DFT results

compound & symmetry & functional & remark & net magnetic moment μ [Bohr magnetons per atom] \\
\hline
RaF2 & Fm-3m & DFT-HSE06 & - & 0.0 \\
monoclinic BiLiBr4 & P2/c & DFT-r2SCAN & - & 0.0 \\
tetragonal Pd7ScGe2 & I4/mmm & DFT-r2SCAN & - & 0.0 \\
rhombohedral ZrUN2 & R-3m & r2SCAN+rVV10 & - & 0.5 \\
rocksalt LuTe & Fm-3m & DFT-PBEsol & - & 0.0 \\
triclinic Al8FeSi7O28 & P1 & PBE0 & the magnetic order is undecided & 0.1 \\
ErBi2O4Cl & P4/mmm & DFT-r2SCAN & 4f moments left out & 0.0 \\
LaIr7 & Fm-3m & DFT-r2SCAN & - & 0.0 \\
KNaTiO3 & C2/c & r2SCAN+rVV10 & - & 0.0 \\
Zr9W4B & P63/mmc & DFT-r2SCAN & - & 0.0 \\
Zr2CoCuSn2 & P-4m2 & DFT-PBEsol & - & 0.0 \\
cubic Pd3Se4 & Fd-3m & DFT-r2SCAN & - & 0.0 \\